First-principles data

PBE+D3(BJ) run on InGa2Al2As5(010) slab [Cm, no. 8], 6.2-Å-thick slab (remark: doubtful: it includes the strain energy of another functional's geometry) finished: specific surface energy = 0.8 J/m2
MACE-MPA-0 (machine-learned potential) run on GaScAl2O6 [R3, no. 146] finished: elastic Debye temperature θD = 725.5 K
B3LYP+D3(BJ) run on K2Sb2HfS6 [P-3], (10-10) surface, 17.6 Å film finished: valence band maximum below the vacuum level = 4.8 eV
PBE+D4 run on AlBN2 [Pmc21, no. 26] finished: theoretical largest Eg near the Fermi energy = 4.177 eV, theoretical gap between the highest occupied and lowest unoccupied levels = 4.177 eV
HSE06 run on rhombohedral B4C, Ga(C) (2-fold site), on 1 of 12 sublattice sites finished: theoretical gap between the highest occupied and lowest unoccupied levels = 0.000 eV
PBEsol run on Cd5S4Te(11-20) slab [R3m, no. 160], 8.4-Å-thick slab finished: specific surface energy = 0.3 J/m2
HSE06+D3(BJ) run on Hg2ZnTeS2 [Cm, no. 8] finished: theoretical largest Eg near the Fermi energy = 0.788 eV, theoretical gap between the highest occupied and lowest unoccupied levels = 0.788 eV
PBE run on In4P3N [P-43m, no. 215] finished: bulk modulus K = 69 GPa
PBE run on Zr3HfCr2N6 [P-62m, no. 189] finished: density of states within about 0.4 eV of the Fermi energy = 0.571 states/eV per atom, near-EF spin polarization = 27.17 %, highest spin magnetic moment among all atomic sites = 1.160 μ_B
PBE run on double perovskite Ba2CaMoO6(110) slab, 9.0-Å-thick slab finished: specific surface energy = 0.9 J/m2
LAK run on CaHf2O5 [Cmcm, no. 63], N(O) (next to 2 Ca and 2 Hf), on 1 of 20 sublattice sites finished: theoretical largest Eg near the Fermi energy = 3.042 eV, theoretical gap between the highest occupied and lowest unoccupied levels = 1.770 eV
PET-OMat-S (machine-learned potential) run on Pt2Ni3Cu(001) slab [P2/m, no. 10], 6.2-Å-thick slab finished: specific surface energy = 1.5 J/m2
PBE run on Ta [Im-3m, no. 229], Ta(i)[0], 32-site supercell finished: density of states within about 0.4 eV of the Fermi energy = 1.050 states/eV per atom
PBEsol+D3(BJ) run on CuGaOS [P3m1], (11-20) surface, 5.2 Å film (remark: doubtful) finished: work function φ = 4.9 eV
PBE run on Pb2SeTe(11-20) slab [R-3m, no. 166], 6.7-Å-thick slab finished: work function φ = 4.4 eV
HSE06 run on GaAlSb2 [R3m], (11-20) surface, 6.6 Å film finished: electron affinity (EA) = 4.6 eV